formula, system, method, N(E) within ~0.4 eV of E_F [states/eV per atom]
Ti2ZnN MAX phase, "Ru(Zn) defect, 1 in 8", DFT-PBEsol, 0.623